{"formula": "ordered Cd0.875Hg0.125S0.75Te0.25", "sg": "P3m1", "case": "S-site As (site 1 of 6), 1 in 18", "xc": "r2SCAN", "substitutional energy [eV]": 2.2}
{"formula": "ordered In0.4Ga0.4Al0.2Sb", "sg": "I-4m2", "xc": "PET-OMat-S+D3(BJ) (machine-learned potential)", "average volume per atom [A^3/atom]": 31}
{"formula": "TiAg3Zn12", "sg": "P4/mmm", "case": "Ag-site Au (site 1 of 2), 1 in 6", "xc": "PBEsol", "substitutional energy [eV]": -0.4}
{"formula": "AlNbC2", "sg": "R-3m", "case": "(11-20) surface plane, 7.8 Å film", "xc": "HSE06", "remark": "doubtful: it includes the strain energy of another functional's geometry", "surface energy [J m-2]": 3.1}
{"formula": "K2CdGeSe4", "sg": "I-42m", "xc": "LDA", "calculated smallest direct gap [eV]": 1.787}
{"formula": "CaLaNi4Ge2", "sg": "P-6m2", "xc": "PET-OMat-S (machine-learned potential)", "remark": "without LO-TO splitting", "ω_max(Γ) [1/cm]": 256}
{"formula": "Y3ScIn4N8", "sg": "Cm", "case": "In-site Ti (site 3 of 4), 1 in 8", "xc": "r2SCAN", "substitutional energy [eV]": -2.7}
{"formula": "AgZnGaSe3", "sg": "Cm", "xc": "HSE06", "calculated largest eigenvalue gap in the neighborhood of the Fermi level [eV]": 1.101, "calculated energy of the lowest unoccupied state relative to the highest occupied state [eV]": 1.101}
{"formula": "Pb2SnSeTe2", "sg": "P3m1", "case": "(11-20) surface, 6.7 Å film", "xc": "MS0", "calculated smallest direct gap [eV]": 0.929}
{"formula": "BaN3Br", "sg": "P21/m", "xc": "PBEsol", "median optical transition energy [eV]": 7.187}
{"formula": "CuAl4", "sg": "R-3m", "case": "(11-20) surface plane, 11.2 Å film", "xc": "PBEsol", "surface energy [J m-2]": 1.2}
{"formula": "ordered ReS1.5Se0.5", "sg": "P-1", "xc": "r2SCAN+D3(BJ)", "electron band mass [m_0]": 0.61}
{"formula": "α-tantalum hemicarbide", "sg": "P-3m1", "case": "Ta-site Au, 1 in 18", "xc": "HSE06", "mean density of states in a window of roughly ±0.4 eV centred on EF [states/eV per atom]": 0.195}
{"formula": "La8As3Se5", "sg": "R-3m", "case": "Se-site Te (site 1 of 3), 1 in 10", "xc": "LDA", "remark": "doubtful: it includes the strain energy of another functional's geometry", "substitutional energy [eV]": 1.0}
{"formula": "Mg4Rh5Ge", "sg": "P4/mmm", "xc": "vdW-DF3-opt2", "remark": "doubtful: it includes the strain energy of another functional's geometry", "formation energy from the elements [eV/atom]": -0.5}
{"formula": "Ti2RhNiSb2", "sg": "R3m", "xc": "LDA", "calculated bandgap [eV]": 0.0}